{"compound": "Ru₇Co", "space_group": "P6̄m2, #187", "method": "r²SCAN with spin–orbit coupling", "MAE per unit volume [MJ/m³]": 0.10, "MAE [meV per magnetic atom]": 0.067}